Q: What does MACE-MPA-0 (machine-learned potential) give for a neutral Te-site vacancy (site 2 of 3) in ordered MoSSe0.25Te0.75 in P3m1, trigonal (36-atom supercell, elemental reference states) (remark: doubtful: it includes the strain energy of another functional's geometry)?
A: The formation energy is 1.32 eV.

Task: estimate the PW91 result for a neutral Bi-site vacancy in NaCl-type YBi (32-atom cell, Y-rich growth conditions) (remark: doubtful: it includes the strain energy of another functional's geometry).
Answer: formation energy 0.87 eV

Q: What does DFT-LDA give for a neutral Sb antisite on the In site in In3Sb in Pm-3m, cubic (32-atom cell, Sb-rich growth conditions)?
A: The formation energy is 0.26 eV.

Task: estimate the rev-vdW-DF2 result for a neutral Cu-site vacancy in WMoCuAl5 in Cmmm, orthorhombic (32-atom supercell, +1.5% in-plane biaxial strain, (110)-oriented in the ordered crystal's frame, pure-element reservoirs) (remark: doubtful: it includes the strain energy of another functional's geometry).
Answer: formation energy 1.48 eV

Q: What does DFT (PBE) give for a neutral O interstitial in Sn3GeTe4 in R3m (32-atom cell, from the pure elements)?
A: The formation energy is -0.51 eV.

Task: estimate the rev-vdW-DF2 result for a neutral Sb-on-Se antisite (next to 3 Ge) in GeSb2Se2Te2 in R3m (28-atom cell, from the pure elements).
Answer: formation energy 0.73 eV

Q: What does RPBE give for a neutral Ti-site vacancy in TiTaNi4 in F-43m, cubic (24-atom supercell, elemental reference states) (remark: doubtful: it includes the strain energy of another functional's geometry)?
A: The formation energy is 1.77 eV.

Q: What does DFT (PBEsol) give for a neutral B-site vacancy in B2Te5 in I4/m, tetragonal (28-atom cell, Te-rich growth conditions)?
A: The formation energy is 1.24 eV.

Q: What does SevenNet-0 (machine-learned potential) give for a neutral Cu-site vacancy in NaCuAs in P63/mmc, hexagonal (24-atom supercell, elemental reference states)?
A: The formation energy is 1.00 eV.

Task: estimate the DFT (PBE) result for a neutral Se-site vacancy (site 5 of 5) in ordered Hf0.2Zr0.8Se2 in R-3m, rhombohedral (45-atom supercell, elemental reference states) (remark: doubtful: it includes the strain energy of another functional's geometry).
Answer: formation energy 0.06 eV

Q: What does r2SCAN+rVV10 give for a neutral Mo-site vacancy (site 3 of 3) in ordered W0.25Mo0.75S0.75Te1.25 in Cm, monoclinic (24-atom supercell, elemental reference states)?
A: The formation energy is 4.79 eV.

Q: What does r2SCAN+D3(BJ) give for the neutral Li interstitial in HfNbS4 in P-3m1, trigonal (24-atom supercell, elemental reference states)?
A: The formation energy is -2.06 eV.

Q: What does SevenNet-0 (machine-learned potential) give for a neutral O-site vacancy (site 3 of 6) in Ba2SrTi3O9 in P4mm, tetragonal (30-atom supercell, elemental reference states)?
A: The formation energy is 5.44 eV.

Task: estimate the DFT (r2SCAN) result for a neutral Si-site vacancy (site 2 of 2) in Ge2Si in P3m1, trigonal (24-atom cell, Ge-rich growth conditions).
Answer: formation energy 2.64 eV

Q: What does DFT-LDA give for a neutral As antisite on the B site (site 9 of 9) in B12P6As3BiSb2 in Pm, monoclinic (24-atom supercell, elemental reference states) (remark: doubtful: it includes the strain energy of another functional's geometry)?
A: The formation energy is 2.51 eV.

Task: estimate the DFT (r2SCAN) result for a neutral Ru-site vacancy in orthorhombic RuB2 (24-atom cell, B-rich growth conditions).
Answer: formation energy 3.34 eV

Q: What does PET-OMat-S+D3(BJ) (machine-learned potential) give for a neutral Ga-site vacancy (site 2 of 3) in ordered In0.5Ga0.5N in Cm, monoclinic (36-atom supercell, elemental reference states)?
A: The formation energy is 7.30 eV.

Task: estimate the DFT (PBE) result for a neutral N vacancy in Ga3Al2InN3P3 in P31m (36-atom cell, from the pure elements).
Answer: formation energy 2.18 eV

Q: What does DFT (PBEsol) give for a neutral Cd interstitial in MgCd2PAs in P3m1, trigonal (30-atom supercell, elemental reference states)?
A: The formation energy is 2.13 eV.

Q: What does PET-OMat-S (machine-learned potential) give for a neutral Al antisite on the P site (next to 3 Al and 1 In) in ordered In0.5Al0.5P0.5As0.5 in P3m1, trigonal (36-atom supercell, elemental reference states)?
A: The formation energy is 3.03 eV.

Q: What does DFT (PBEsol) give for a neutral Nb vacancy (site 2 of 2) in LaYNb2O8 in C2 (24-atom cell, from the pure elements)?
A: The formation energy is 12.67 eV.

Task: estimate the DFT (PBE) result for the neutral Li interstitial in NiO in R-3m, rhombohedral (28-atom cell, O-rich growth conditions) (remark: doubtful: it includes the strain energy of another functional's geometry).
Answer: formation energy 2.22 eV

Task: estimate the DFT (PBEsol) result for a neutral Mn-site vacancy in Mn2IrPd in C2/m, monoclinic (32-atom supercell, elemental reference states).
Answer: formation energy 1.49 eV

Task: estimate the DFT (PBEsol) result for a neutral Ge-site vacancy in ordered TiSi0.5Ge0.5 in Pmmm, orthorhombic (32-atom supercell, elemental reference states).
Answer: formation energy 2.30 eV